Ca4N4SeS (C2) by HSE06 => ΔH_mix relative to Ca2N2S (C2/c) and Ca2N2Se (C2/c) 3.819 meV atom⁻¹